DFT results

At the r2SCAN ΔSCF level, a vacancy of O in monoclinic HfO2 (P21/c) (charge +2, on the O site with 3 Hf at 2.04 to 2.14 Å, atom: Hf with 6 O at 2.02 to 2.19 Å, 2.3 Å from the defect) (remark: such values missed their lab check, which had only other elements; the frozen core may make Hf's shifts 10 to 20% too large) shows a ΔBE(Hf 4f) vs. defect-free bulk of 0.61 eV, an initial-state Hf 4f binding-energy shift with respect to the pristine crystal of 0.60 eV and a screening contribution to the Hf 4f binding-energy shift with respect to the pristine crystal of 0.01 eV.

According to PBEsol ΔSCF on HSE06 geometries, a Hf atom (bonded to 5 O at 1.94 to 2.24 Å and 1 Si at 2.86 Å; 2.0 Å from the defect's centre; 1.2 Å into the amorphous HfO2 from the interface) at an O vacancy (charge 0; 0.3 Å into the amorphous HfO2 from the interface) in a stack of amorphous HfO2 on amorphous SiO2 (remark: atoms' shifts narrowly missed their lab check; one small model of the interface; the frozen core made Hf's shifts 21% too large in test molecules) has a ΔE<sub>B</sub>(Hf 4f) relative to the same atom in the defect-free system of -0.10 eV, an initial-state Hf 4f binding energy shift relative to the same atom in the defect-free structure of 0.07 eV and a core-hole screening contribution to the Hf 4f shift with respect to the same atom in the absence of the defect of -0.17 eV.

According to r2SCAN ΔSCF, a Hf atom (bonded to 3 O at 1.92 to 2.04 Å and 1 N at 1.95 Å; bonded to the added N; 3.0 Å into the monoclinic HfO2(010) from the electrode's outer plane) at N on O's site (2.1 Å into the monoclinic HfO2(010) from the electrode's outer plane) in a stack of (010)-oriented monoclinic HfO<sub>2</sub> between two (001)-oriented TiN electrodes (remark: atoms' shifts narrowly missed their lab check; one small model of the interface; the stack has a lower, rebuilt form; includes a wider rearrangement of the stack; atoms move off their sites; without the defect, a final state screened by an electron from the metal, up to 1 eV under the poorly screened one; a final state screened by an electron from the metal, up to 1 eV under the poorly screened one; the frozen core made Hf's shifts 21% too large in test molecules) has a ΔE<sub>B</sub>(Hf 4f) relative to the same atom in the defect-free system of -0.43 eV.